According to rev-vdW-DF2, Ni(iPr-dad)2 adsorbed on Ni(111) (iPr-dad: 1,4-diisopropyl-1,4-diazabutadiene) (remark: this method missed its lab check) has a binding energy to the surface (negative if bound) of -2.09 eV and an energy of formation from Ni(s), CH4(g), NH3(g) and H2(g) of 13.66 eV.
At the HSE06-D3//r²SCAN+rVV10 level, atomic Cl adsorbed on chlorinated α-Al2O3(0001), with 5.1 terminal Cl and 5.1 bridging OH per nm² (surface concentration 0.73E14 cm-2) (remark: not checked against measurements) shows a ΔE_ads (negative means binding) of -0.72 eV and a binding energy relative to ½ Cl2 (negative = more stable than ½ Cl2) of 0.59 eV.
According to HSE06-D3//r²SCAN+rVV10, C2H6 on NH2/NH-covered amorphous Si3N4 (4.3 and 4.3 per nm², respectively) (coverage 0.86 × 10¹⁴ cm⁻², molecular state) (remark: not checked against measurements; one small patch, and a learned potential made the glass; the surface is metastable, as it has a lower form) has a ΔE_ads (negative means binding) of -0.35 eV.
At the rev-vdW-DF2 level, TiF4 adsorbed on bare C54-TiSi2(001) (coverage 0.64 per nm², intact) (remark: not checked against measurements; the thin slab distorts; the surface is metastable, as it has a lower form) shows a ΔE_ads (negative means binding) of -2.45 eV.
At the rev-vdW-DF2//r²SCAN+rVV10 level, SiH2I2 adsorbed on hydroxylated monoclinic ZrO2(-111), with 4.5 bridging OH per nm² (coverage 0.75 per nm², intact) (remark: not checked against measurements; at best metastable, as a reacted form is lower in r2SCAN+rVV10; a bond of the surface opens) shows a ΔE_ads (negative means binding) of -1.64 eV.
According to vdW-DF2, NF3/(2×2)-O/Ir(111) with a quarter monolayer of fcc-site O (coverage 0.98 × 10¹⁴ cm⁻², molecular state) (remark: not checked against measurements; at best metastable, as a reacted form is lower in r2SCAN+rVV10) has a ΔE_ads (negative means binding) of -0.22 eV.
According to HSE06-D3//r²SCAN+rVV10, Me2AlCl on H-terminated Ge(111) (one H per top-layer Ge atom) (coverage 0.80 × 10¹⁴ cm⁻², molecular state) (remark: not checked against measurements; counts from the monomer, though the vapour can be largely dimers) has a ΔE_ads (negative means binding) of -0.67 eV.
According to rev-vdW-DF2, HMe-amd adsorbed on Co(0001) (HMe-amd: N,N'-dimethylacetamidine) (remark: this method missed its lab check) has a binding energy to the surface (negative if bound) of -1.53 eV and an E_form (ref. CH4(g), NH3(g), H2(g)) of 3.01 eV.
According to r²SCAN+rVV10, H2S on the fully Si–H terminated Si(111) surface (coverage 0.87 × 10¹⁴ cm⁻², molecular state) (remark: not checked against measurements) has a ΔE_ads (negative means binding) of -0.12 eV.
According to RPBE-D3//r²SCAN+rVV10, SiMe3F adsorbed on bare anatase TiO2(101) (coverage 0.86 per nm², intact) (remark: not checked against measurements; at best metastable, as a reacted form is lower in r2SCAN+rVV10) has a ΔE_ads (negative means binding) of -0.76 eV.
According to rev-vdW-DF2, Hf(NEtMe)4 adsorbed on TiN(111), with a full layer of O in the places of the next N (coverage 0.68 × 10¹⁴ cm⁻², molecular state) (remark: not checked against measurements; an idealized termination; a bond of the surface opens) has a ΔE_ads (negative means binding) of -1.80 eV.
According to RPA@PBEsol//r²SCAN+rVV10, HF adsorbed on monolayer WSe2 (freestanding) (coverage 0.66 × 10¹⁴ cm⁻², molecular state) (remark: not checked against measurements) has a ΔE_ads (negative means binding) of -0.07 eV.
According to HSE06-D3//r²SCAN+rVV10, H2 on the dehydroxylated, siloxane-bridged α-quartz SiO2(0001) surface (coverage 0.70 × 10¹⁴ cm⁻², molecular state) (remark: not checked against measurements) has a ΔE_ads (negative means binding) of -0.07 eV.
At the r²SCAN+rVV10//rev-vdW-DF2 level, Mo((CH3)3CN)2(N(CH3)2)2 adsorbed on Mo(110) precovered with 1.1 (CH3)3CN per nm² (A = 1.75 nm²) (remark: the same calculation in rev-vdW-DF2 missed its lab check on clean surfaces; an adsorbed state may be short-lived) shows a binding energy to the surface (negative if bound) of -4.85 eV and a change in E_ads with respect to the pristine surface (positive = less strongly bound) of 0.42 eV.
At the rev-vdW-DF2//r²SCAN+rVV10 level, AlCl3-adsorbed hydroxylated bixbyite In2O3 (111) surface, 3.4 bridging OH groups/nm² (coverage 0.56 × 10¹⁴ cm⁻², molecular state) (remark: not checked against measurements; counts from the monomer, though the vapour can be largely dimers; at best metastable, as a reacted form is lower in r2SCAN+rVV10) shows a ΔE_ads (negative means binding) of -2.82 eV.
According to r²SCAN+rVV10//rev-vdW-DF2, NH3 adsorbed on Ru(0001) precovered with 1.3 chd per nm² (1.59 nm² cell, chd: 1,3-cyclohexadiene) (remark: the same calculation in rev-vdW-DF2 missed its lab check on clean surfaces; the search may have missed a lower arrangement of the layer) has a binding energy to the surface (negative if bound) of -1.11 eV.
At the optB88-vdW//rev-vdW-DF2 level, cyclo[CH(SiI3)CHCHCHCH](ads) on CoSi(100), Co/Si-terminated (remark: the same calculation in rev-vdW-DF2 missed its lab check) shows a binding energy to the surface (negative if bound) of -2.29 eV and a formation energy with HI(g), SiH4(g), CH4(g) and H2(g) as reference species of 1.42 eV.
According to rev-vdW-DF2//r²SCAN+rVV10, tBuCOOH adsorbed on amorphous HfO2 with 6.7 OH per nm² (coverage 0.84 × 10¹⁴ cm⁻², molecular state) (remark: not checked against measurements; one small patch, and a learned potential made the glass; at best metastable, as a reacted form is lower in r2SCAN+rVV10) has a ΔE_ads (negative means binding) of -1.35 eV.
According to r²SCAN+rVV10//rev-vdW-DF2, HI* on Si-terminated Mo5Si3(110) (remark: the same calculation in rev-vdW-DF2 missed its lab check; some starts fell apart, so it may be short-lived) has a binding energy to the surface (negative if bound) of -0.57 eV.
According to rev-vdW-DF2, Al(C2H5)2I* on Al-terminated Al3Ti(110) (remark: this method missed its lab check; some starts fell apart, so it may be short-lived) has a binding energy to the surface (negative if bound) of -1.39 eV and an energy of formation from Al(s), CH4(g), HI(g) and H2(g) of 0.44 eV.
At the r²SCAN+rVV10//rev-vdW-DF2 level, Al(CH3CH(CH2)CH3)F2 fragment on the aluminum/Co-terminated CoAl(110) surface (remark: the same calculation in rev-vdW-DF2 missed its lab check; the slab's lower magnetic state isn't used) shows a binding energy to the surface (negative if bound) of -2.06 eV and an energy of formation from Al(s), CH4(g), HF(g) and H2(g) of -1.90 eV.
At the r²SCAN+rVV10//rev-vdW-DF2 level, RuCl4* on Al-terminated RuAl(100) (remark: the same calculation in rev-vdW-DF2 missed its lab check; may be bound too weakly, as this method favours another spin) shows a binding energy to the surface (negative if bound) of -7.04 eV and a formation energy (reference species: Ru(s), HCl(g), H2(g)) of -5.19 eV.
According to rev-vdW-DF2, Ni(CO)4 adsorbed at the bare (110) facet of NiAl (coverage 1.08 × 10¹⁴ cm⁻², molecular state) (remark: the same calculation in r2SCAN+rVV10 missed its lab check; partly dissociated, with a bond stretched by over 18%; at best metastable, as a reacted form is lower in r2SCAN+rVV10) has a ΔE_ads (negative means binding) of -1.72 eV.
According to RPBE-D3//r²SCAN+rVV10, AlCl3 adsorbed on bare tetragonal SrTiO3(001), SrO-ended (coverage 0.83 per nm², intact) (remark: not checked against measurements; the real surface's reconstruction is left out; counts from the monomer, though the vapour can be largely dimers) has a ΔE_ads (negative means binding) of -4.17 eV.